DFT results

r2SCAN predicts that a neutral Al-on-Sb antisite in In3AlAs3Sb (space group Pmm2) (32-atom cell, from the pure elements) has a ΔEf of 2.58 eV. TM predicts that a Sn dopant on a Mg site (next to 6 Mg and 8 Sc) in Mg5Sc6Al (space group Cmmm) (1 out of 15) has a mean density of states in a window of roughly ±0.4 eV centred on EF of 0.890 states/eV per atom. vdW-DF predicts that a neutral vacancy on the Pd sublattice (site 2 of 3) in La2Pd4Zn3In (space group P-4m2) (supercell size: 30 atoms) has a mean density of states in a window of roughly ±0.4 eV centred on EF of 0.608 states/eV per atom. r²SCAN+D3(BJ) gives a 2D sheet of TaMo4Se10 (space group P1) (layer number N = 1) a WF of 5.60 eV.